Calculated properties

α-quartz SiO2, Ga_Si–Na_i center, charge +1, spin 1/2, about C1 symmetry, nucleus: O with 2 Si at 1.59 to 1.62 Å, 2.61 Å from the atom with the most spin / r²SCAN on HSE06 geometries (remark: HSE06, which gave the structure, may spread the hole too far) / nuclear quadrupole coupling constant of ¹⁷O: -4.92 MHz / N↑ − N↓ in the atom's Voronoi cell: 0.034 electrons